DFT results

Within HSE06 hybrid DFT, Mn2CSb (P63/mmc) (on the lattice of Nb2CSb) is found to have a total magnetic moment per atom of 1.99 μB/atom.

scheelite-type LuVO4 (I41/a) (at 10 GPa) was studied in DFT (PBEsol), where its wavenumber of the lowest-lying optical phonon at the Brillouin zone centre (negative if imaginary) equals 119.3 cm⁻¹.

rhombohedral ordered ZnS0.6Se0.4 (R3m, rhombohedral) was studied in PET-MAD-S 1.6 (machine-learned potential), where its ΔHf equals -0.95 eV atom⁻¹.

Within DFT (PBEsol), rhombohedral ordered In0.5Al0.5P0.75Sb0.25 (R3m, rhombohedral) ((11-20) plane strained biaxially by +2%) is found to have an E_strain of 8.097 meV atom⁻¹ and an average of the two in-plane principal stresses (tension taken as positive) of 2.561 GPa.

monoclinic Ca6 S5 Se1 (C2/m, monoclinic) (external pressure of 6 GPa) was studied in HSE06 hybrid DFT, where its theoretical band-gap energy equals 3.09 eV.

monoclinic Cr1 Nb6 (C2/m, monoclinic) was studied in r2SCAN meta-GGA (remark: without LO-TO splitting), where its highest Γ-point phonon frequency equals 231 cm⁻¹.

tetragonal ordered MgSe0.4Te0.6 (I-4m2, tetragonal) was studied in DFT (PBEsol), where its conduction-band effective mass equals 0.18 m_0.

Within r2SCAN meta-GGA, tetragonal N4 W1 Zn3 (I-42m, tetragonal) is found to have a volume of 12.1 Å³ per atom.

Within HSE06 hybrid DFT, rhombohedral Ca1 O6 Sb2 Sn1 (R3, rhombohedral) (+2.25% shear, axes [1-100] and [0001]) (remark: doubtful: the k-points may have missed a band edge, or a crossing of bands) is found to have a theoretical band-gap energy of 4.34 eV.

LiIrSe2 (R-3m) (+3% biaxial strain in the (11-20) plane, other dimensions held) was studied in DFT (PBEsol) (remark: without LO-TO splitting), where its highest Γ-point phonon frequency equals 208 cm⁻¹.

Within LAK, CdSnS2 (P4/mmm) is found to have a ΔHf of -0.55 eV atom⁻¹.

Within r2SCAN meta-GGA, PtAu2 (P-3m1) is found to have a product of resistivity and electron mean free path in the ab plane of 8.328 10⁻¹⁶ Ω m² and a bulk resistivity × MFP, c direction of 11.16 10⁻¹⁶ Ω m².

monoclinic La1 Se2 (C2/m, monoclinic) was studied in r2SCAN meta-GGA, where its cell parameter a equals 8.395 Å, its lattice constant b equals 5.394 Å, its unit-cell parameter c equals 7.998 Å, its volumetric mass density equals 5.517 g/cc, its average distance from each atom to its closest neighbor equals 2.821 Å and its conventional-cell β equals 99.34 °.

Within r2SCAN meta-GGA, rhombohedral Al1 La1 Pt2 (R-3m, rhombohedral) is found to have a volume of 20.9 Å³ per atom.

cubic Cd1 O2 (Pa-3, cubic) (at the lattice parameters of ZnO2) was studied in HSE06 hybrid DFT, where its wavenumber of the lowest-lying optical phonon at the Brillouin zone centre (negative if imaginary) equals -57.34 cm⁻¹.

monoclinic Al2 Ga4 In1 P4 Sb3 (Cm, monoclinic) was studied in DFT (PBEsol), where its volume equals 24.2 Å³ per atom.